Computed values

Nb3MnSe6 (P6322, hexagonal), S_{Se} defect, 1 in every 24 substituted
functional: PBEsol
density of states within about 0.4 eV of the Fermi level: 0.406 states/eV per atom
spin polarisation near the Fermi level: 50.21 %
net spin moment of the cell: 16.63 μB
largest spin moment on one atom: 3.755 μB

SrCuAs (P63/mmc, hexagonal)
functional: PBEsol
density of states within about 0.4 eV of the Fermi level: 0.180 states/eV per atom

NiTeO (P4/nmm, tetragonal), N_{O} defect, 25% N-doped
functional: HISS
remark: doubtful: this method may have relaxed the cell to another structure than the given one
density of states within about 0.4 eV of the Fermi level: 0.259 states/eV per atom

Ta5TiC5Si (Cm), neutral H interstitial, 36-atom cell
functional: HSE06
density of states within about 0.4 eV of the Fermi level: 0.260 states/eV per atom

Ti3AlC (Pm-3m), Mg substituting for Al, 1 in 8
functional: r²SCAN
density of states within about 0.4 eV of the Fermi level: 0.616 states/eV per atom

Pt2CuAl (P4/mmm, tetragonal), Ga_{Cu} defect, 1 in every 8 substituted
functional: HSE06
density of states within about 0.4 eV of the Fermi level: 0.176 states/eV per atom

Y5Sb3 (P63/mcm, hexagonal)
functional: HSE03
density of states within about 0.4 eV of the Fermi level: 0.669 states/eV per atom

La6Sn2NO (Fm-3m, cubic), Ga_{Sn} defect, 1 in every 8 substituted
functional: r²SCAN
density of states within about 0.4 eV of the Fermi level: 0.704 states/eV per atom

Mg6ZnIn2 (P-62m, hexagonal), Cu_{Mg} defect (12-fold site), 1 in every 18 substituted
functional: rev-vdW-DF2
density of states within about 0.4 eV of the Fermi level: 0.376 states/eV per atom

BaMgGa3 (I-4m2)
functional: r²SCAN
density of states within about 0.4 eV of the Fermi level: 0.323 states/eV per atom

Ge9C (R3m, rhombohedral), Si_{Ge} defect (site 8 of 9), 1 in every 36 substituted
functional: GFN1-xTB (tight binding)
density of states within about 0.4 eV of the Fermi level: 0.132 states/eV per atom

NbW3SSe7 (Pm, monoclinic)
functional: mBEEF
density of states within about 0.4 eV of the Fermi level: 0.343 states/eV per atom

ZrNbMo (Imma, orthorhombic), W_{Mo} defect, 8.33% W-doped
functional: r2SCAN+SOC
density of states within about 0.4 eV of the Fermi level: 1.051 states/eV per atom

BaSrAl4 (F-43m), La substituting for Sr, 1 in 4
functional: WC
density of states within about 0.4 eV of the Fermi level: 0.516 states/eV per atom

Cu7Ge (Fm-3m, cubic), Sb_{Ge} defect, 1 in every 4 substituted
functional: PBEsol
remark: doubtful
density of states within about 0.4 eV of the Fermi level: 0.316 states/eV per atom

Zr2Co2Al (Immm, orthorhombic), neutral v_{Zr} defect, 30 atoms/cell
functional: HSE06
density of states within about 0.4 eV of the Fermi level: 0.524 states/eV per atom

Sr2GaAl7 (P-4m2), Li substituting for Ga, 1 in 4
functional: r²SCAN
density of states within about 0.4 eV of the Fermi level: 0.236 states/eV per atom

V3W5 (Im-3m, cubic), Sn_{V} defect, 1 in every 12 substituted
functional: PBEsol
density of states within about 0.4 eV of the Fermi level: 0.689 states/eV per atom

SnGe4 (C2/m, monoclinic), In_{Sn} defect, 1 in every 6 substituted
functional: LDA
density of states within about 0.4 eV of the Fermi level: 0.133 states/eV per atom

BaPt2CuGa4 (R-3m, rhombohedral), neutral Pt_{Ga} defect (10-fold site), 32 atoms/cell
functional: PBEsol
density of states within about 0.4 eV of the Fermi level: 0.401 states/eV per atom

Ru3Co3Ge2Si4 (Amm2, orthorhombic), neutral Co_{Ru} defect (next to 4 Co, 2 Ge, 2 Ru and 6 Si), 36 atoms/cell
functional: r²SCAN
density of states within about 0.4 eV of the Fermi level: 0.286 states/eV per atom
spin polarisation near the Fermi level: 41.09 %
net spin moment of the cell: 9.84 μB
largest spin moment on one atom: 1.080 μB

Zr3InC (Pm-3m), Nb substituting for Zr, 16.7% Nb
functional: HSE06
density of states within about 0.4 eV of the Fermi level: 0.430 states/eV per atom

Ca4Pd2N (I4/mmm, tetragonal), F_{N} defect, 1 in every 5 substituted
functional: r²SCAN
density of states within about 0.4 eV of the Fermi level: 0.444 states/eV per atom

Hf5Te8 (C2/m, monoclinic)
functional: r²SCAN
density of states within about 0.4 eV of the Fermi level: 0.452 states/eV per atom

HfTiSSe2Te (Pm, monoclinic)
functional: rev-vdW-DF2
density of states within about 0.4 eV of the Fermi level: 0.311 states/eV per atom
energy of mixing from Hf2SSe2Te and Ti2SSe2Te in the Pm structure: 3.761 meV/atom

Ni4AuGa3 (P4/mmm), neutral Au vacancy, 32-atom cell
functional: LDA
density of states within about 0.4 eV of the Fermi level: 0.510 states/eV per atom

NbSn5 (Pmma, orthorhombic), Ti_{Nb} defect, 1 in every 4 substituted
functional: HSE06
density of states within about 0.4 eV of the Fermi level: 0.371 states/eV per atom

Cu3SbS4 (Pmn21, orthorhombic), Pd_{Sb} defect, 1 in every 4 substituted
functional: r²SCAN
density of states within about 0.4 eV of the Fermi level: 0.349 states/eV per atom

MgIn12Sn3 (P4/mmm, tetragonal), neutral Mg_{In} defect (site 4 of 5), 32 atoms/cell
functional: SG4
density of states within about 0.4 eV of the Fermi level: 0.452 states/eV per atom

Ba3Pt7B2 (C2/m, monoclinic)
functional: EV93
density of states within about 0.4 eV of the Fermi level: 0.282 states/eV per atom

La2HfRh4Ge3 (P-4m2, tetragonal)
functional: r2SCAN+SOC
density of states within about 0.4 eV of the Fermi level: 0.547 states/eV per atom

Y4GaAu3 (Cm, monoclinic)
functional: HSE06
density of states within about 0.4 eV of the Fermi level: 0.495 states/eV per atom